First-principles data

## PtNi5Al6 (Cmmm), (010) surface, 12.3 Å film
DFT-PBEsol results
average DOS within approximately ±0.2 eV of the Fermi level: 0.451 states/eV per atom

## TiNb5Al2C4 (#164), neutral antisite niobium on the titanium sublattice, 48 atoms per supercell, pure elements as reference
SevenNet-0 (machine-learned potential) results
defect formation energy: 0.67 eV

## MgLa2Zn3 (P4/mmm)
DFT-PBEsol results
volume: 22.4 Å3/atom

## Sr2Pd4Zn5 (Fmmm), Cd substituting for Zn (site 3 of 3), 1 in 15
DFT-PBEsol results
ΔE_sub: 0.37 eV

## (010) Fe3B surface (#62), slab thickness = 16.3 Å
DFT-PBEsol results
total magnetic moment per atom: 1.39 μB/atom

## Co2CuAg3Al4 (Amm2)
EAM (force field) results
remark: doubtful: the cell and its end members may not have kept one structure
ΔH_mix relative to CoCu2Al2 (I4/mmm) and CoAg2Al2 (I4/mmm): 7.518 meV/atom

## (10-10) Sc3Ir2In3 surface (#189), slab thickness = 19.2 Å
HISS results
E_vac − EF: 3.57 eV

## Ca2Pt2Cd, (010)-oriented slab, approximately 9 Å thick, with Ni on the outermost Pt sites
DFT (r2SCAN) results
average DOS within approximately ±0.2 eV of the Fermi level: 0.422 states/eV per atom